Computed values

DFT-r2SCAN predicts that Cl3 In1 (space group Cmcm) has a theoretical minimum direct energy gap of 2.57 eV.
DFT-r2SCAN predicts that Pd1 Pt8 S8 Sn7 (space group P1) has a G of 54 GPa and a modulus of elasticity in tension of 141 GPa.
DFT-r2SCAN predicts that Ca1 Co9 Lu2 (space group R-3m) has a current spin polarization P (majority minus minority) of 60 %, a minimum plasma energy ħω_p over all directions of 3.13 eV, a largest principal plasma frequency of 3.26 eV, a ρ × λ of 16.7 10⁻¹⁶ Ω m², a ρλ along the best axis of 15.4 10⁻¹⁶ Ω m² and a resistivity–mean free path product along the least favorable axis of 17.4 10⁻¹⁶ Ω m².
HISS gives Sm2C2Te (space group C2/c) (remark: 4f levels left out) a band gap calculated with HISS of 0.00 eV.